DFT results

Task: estimate the rev-vdW-DF2 result for Al(C2H5)2(EtCp) adsorbed on Al/Ni-terminated NiAl(110) (remark: a bond is so stretched that an adsorbate may be little more than its pieces; some starts fell apart, so it may be short-lived).
Answer: adsorption zero-point energy difference, adsorbed minus free state -0.04 eV, adsorbate net charge from Bader charge analysis -0.14 e, adsorption-induced work function change at a coverage of one adsorbate per 1.64 nm² -0.59 eV and highest harmonic wavenumber of the adsorbate 3126 1/cm

Task: estimate the harmonic transition-state theory on rev-vdW-DF2 result for the reaction AlH2(acac)* → AlH2* + acac* on Al/Sc-terminated Al3Sc(111) (acac: acetylacetonate) (remark: this method missed its lab check on barriers).
Answer: log10 of the forward rate constant in s⁻¹ at 200 °C 10.2, log10 of the forward rate constant in s⁻¹ at 300 °C 10.7, log10 of the forward rate constant in s⁻¹ at 400 °C 11.1, lg(k_rev/s⁻¹) at 300 °C, site-normalised, unit coverages 9.0 and log10 of the fraction of gas-phase collisions with the surface that lead to reaction at 300 °C 0.0

Task: estimate the LAK ΔSCF on r2SCAN geometries result for an O atom (bonded to 4 Al at 1.82 to 1.96 Å; 4.3 Å into the amorphous Al2O3 from the electrode's outer plane) in a stack of amorphous Al2O3 between TaN(001) electrodes with 4.8 more O per nm² (remark: atoms' shifts narrowly missed their lab check; one small model of the interface; the stack has a lower, rebuilt form; the shift's zero is unsure by a few tenths of an eV).
Answer: O 1s core-level shift with respect to the mean binding energy in a-Al2O3 3–5.5 Å from the metal -0.11 eV

Q: What does transition-state theory on HSE06-D3(BJ)//r2SCAN+rVV10 give for the reaction Mo(CO)6 → Mo(CO)5* + CO at a full inhibitor layer of 1,2,4-triazole (bound by triazole + OH* → C2H2N3* + H2O; 2.7 per nm²) on a-Al2O3 with an OH site density of 7.2 sites/nm² (1.11 nm² cell, gas at 10 Pa) (remark: not checked against measurements; one patch of a glass that a learned potential made; the slab has a lower form; with estimated vibrations)?
A: The Arrhenius activation energy referenced to the adsorbed state at 250 °C is 1.58 eV, the log10 of the rate constant from the adsorbed state in s⁻¹ at 250 °C is -3.3, the log kb (base 10, backward reaction, s⁻¹) at 250 °C is 7.9 and the log10 γ (γ = reaction probability per collision) at 250 °C is -12.5.